DFT results

- tetragonal ScZr2Zn5 in I4/mmm, (100) surface plane, 4.4 Å thin film: PBEsol density of states within about 0.2 eV of the Fermi energy 0.982 states/eV per atom
- cryolite-type Na3ScF6: vdW-DF2 calculated largest gap near E_F 6.859 eV, calculated ε(lowest unoccupied) − ε(highest occupied) 6.859 eV
- tetragonal Fe5PtPd2Ni2 in P4mm: r²SCAN density of states within about 0.4 eV of the Fermi energy 0.645 states/eV per atom, spin polarization P close to the Fermi level -57.78 %, maximum site-projected spin moment 3.100 μB
- monoclinic KAsF6 in C2/m, (001) surface plane, 8.4 Å thin film: LDA ionization potential (IP) 10.17 eV
- rhombohedral ordered Cd0.8Zn0.2S in R3m, (11-20) surface plane, 6.1 Å thin film: HISS E_vac − E_CBM 3.58 eV
- trigonal PbCd2STe2 in P3m1, (11-20) surface plane, 4.7 Å thin film: PBEsol E_vac − E_CBM 3.23 eV
- monoclinic CsI4 in P21/c, (001) surface plane, 10.2 Å thin film: r²SCAN calculated smallest direct gap 2.112 eV
- trigonal Mg3Hg2ZnTe6 in P3m1, Se substituting for Te (next to 4 Hg), 1 out of 18: HSE06 calculated largest gap near E_F 0.956 eV, calculated ε(lowest unoccupied) − ε(highest occupied) 0.956 eV